Simulation summary

We ran MACE-MPA-0 (machine-learned potential) on intermetallic Au6Ag5 in Immm and found that its heat of formation is 0.0 eV atom⁻¹.
We ran r2SCAN on LaNi2Si2N in P4/mmm (remark: doubtful: it includes the strain energy of another functional's geometry) and found that its heat of formation is -0.5 eV atom⁻¹.
When beryllium copper lead selenide (BeCu2PbSe4) in Ama2 is calculated with r2SCAN, the heat of formation is -0.4 eV atom⁻¹.
When magnesium iron iridium germanide (Mg2FeIr4Ge3) in P-4m2 is calculated with PET-OMat-S (machine-learned potential), the heat of formation is -0.3 eV atom⁻¹.
In the lab, InSb (cubic, F-43m) shows a formation enthalpy of -30.5 kJ/mol (298 K). We ran HSE06 on wurtzite InSb in P63mc and found that its heat of formation is -0.2 eV atom⁻¹.
When magnesium hafnium zirconium nitride (Mg2HfZrN4) in P2/m is calculated with HSE06, the heat of formation is -1.5 eV atom⁻¹.
When intermetallic SrAg3Ga2 in P6/mmm is calculated with LDA, the heat of formation is -0.3 eV atom⁻¹.
When indium aluminum oxide (In6Al2O) in Fm-3m is calculated with HSE06 (remark: doubtful: it includes the strain energy of another functional's geometry), the heat of formation is 0.0 eV atom⁻¹.
When sodium gallium iodide (Na2GaI3) in C2/m (C2/m order) is calculated with MACE-MPA-0 (machine-learned potential), the heat of formation is -1.1 eV atom⁻¹.
We ran HSE06 on YAl5As5Se in P1 and found that its heat of formation is -0.6 eV atom⁻¹.
We ran r2SCAN on zirconium carbide (Zr3C2) in P4/mbm and found that its heat of formation is -0.3 eV atom⁻¹.
When MoSn3Se8 in P3m1 is calculated with r2SCAN+rVV10, the heat of formation is -0.4 eV atom⁻¹.
We ran LDA on intermetallic VCrPt6 in P4/mmm (remark: doubtful: it includes the strain energy of another functional's geometry) and found that its heat of formation is -0.3 eV atom⁻¹.
We ran r2SCAN on calcium niobium oxide (Ca4Nb2O9) in P6_3/m and found that its heat of formation is -3.3 eV atom⁻¹.
We ran vdW-DF2 on InSbTe3 in Cmm2 (remark: doubtful: it includes the strain energy of another functional's geometry) and found that its heat of formation is 0.0 eV atom⁻¹.
When Mo3Al2 in P4/mbm is calculated with PET-MAD-S 1.6 (machine-learned potential), the heat of formation is 0.0 eV atom⁻¹.
When V3MnGa2C2 in P-3m1 (P-3m1 order with 17% unlike pairs) is calculated with optB88-vdW (remark: doubtful: it includes the strain energy of another functional's geometry), the heat of formation is -0.4 eV atom⁻¹.
We ran HSE06 on intermetallic ZrCo2Al in Pm-3m (remark: doubtful: it includes the strain energy of another functional's geometry) and found that its heat of formation is -0.4 eV atom⁻¹.
When Cd5Hg2Se2Te5 in R3m is calculated with LDA (remark: doubtful: it includes the strain energy of another functional's geometry), the heat of formation is -0.3 eV atom⁻¹.
We ran r2SCAN on BaSrAu2O8 in P1 (remark: doubtful) and found that its heat of formation is -1.1 eV atom⁻¹.
We ran MACE-MPA-0 (machine-learned potential) on Hf3Ir2PdZnIn2 in Amm2 and found that its heat of formation is -0.6 eV atom⁻¹.
When intermetallic TaIr in Pm-3m is calculated with PET-OMat-S (machine-learned potential), the heat of formation is -0.3 eV atom⁻¹.
We ran PBEsol on thulium indium telluride (TmInTe2) in R-3m and found that its heat of formation is -0.9 eV atom⁻¹.
When C48H20I4 in P-1 is calculated with OFR2 (remark: doubtful: it includes the strain energy of another functional's geometry), the heat of formation is 0.0 eV atom⁻¹.